{"compound": "BN", "space_group": "F-43m", "system": "+2% uniaxial strain along [001], other dimensions held", "method": "GGA-PBEsol", "calculated energy band gap [eV]": 4.09, "experiment": "unstrained BN (cubic, F-43m): band gap = 6.4 eV"}
{"compound": "Ca2RhPdGa", "space_group": "Imm2", "method": "GGA-PBEsol", "calculated energy band gap [eV]": 0.00}
{"compound": "Cs2BaZn2Se3S", "space_group": "#8", "method": "DD-r2SCANH", "calculated energy band gap [eV]": 3.42}
{"compound": "CsKSbH", "space_group": "#156", "method": "r²SCAN", "calculated energy band gap [eV]": 1.31}
{"compound": "K2AlF5", "space_group": "#123", "method": "MS0", "calculated energy band gap [eV]": 7.26}
{"compound": "ordered In0.5Ga0.5S0.5Se0.5", "space_group": "#160", "system": "biaxially strained by -2% in the (0001) plane", "method": "HSE06+D3(BJ)", "calculated energy band gap [eV]": 1.95}
{"compound": "BaSrAuO2I", "space_group": "#12", "method": "HSEsol", "calculated energy band gap [eV]": 3.37}
{"compound": "TlCdRhCl6", "space_group": "#149", "system": "biaxially strained by +0.5% in the (10-10) plane", "method": "HISS+SOC", "calculated energy band gap [eV]": 3.90}
{"compound": "MgY2GeN4", "space_group": "#121", "method": "HSE", "calculated energy band gap [eV]": 2.29}
{"compound": "Ca4RuN4", "space_group": "#2", "method": "BLYP+U", "calculated energy band gap [eV]": 0.00}
{"compound": "Ti2SiAsTe2", "space_group": "#115", "method": "HSE06+D3(BJ)", "calculated energy band gap [eV]": 0.00}
{"compound": "full-Heusler MnFe2Si", "system": "biaxially strained by +0.8% in the (110) plane", "method": "HSE", "calculated energy band gap [eV]": 0.00}
{"compound": "FrCsPb2F6", "space_group": "#225", "system": "-2.4% (111) biaxial strain, out-of-plane dimension fixed", "method": "TPSS", "calculated energy band gap [eV]": 2.73}
{"compound": "LaAgAu3", "space_group": "#44", "method": "GGA-PBEsol", "calculated energy band gap [eV]": 0.00}
{"compound": "MoPt2Ag", "space_group": "P4/mmm", "method": "HSE", "calculated energy band gap [eV]": 0.00}
{"compound": "WSnO4", "space_group": "#52", "system": "+2.25% (100) biaxial strain, out-of-plane dimension fixed", "method": "r²SCAN", "remark": "doubtful: two programs disagree under PBEsol", "calculated energy band gap [eV]": 1.78, "experiment": "unstrained WSnO4 (α (orthorhombic), Pnna): band gap = 1.7 eV (indirect, approximate)"}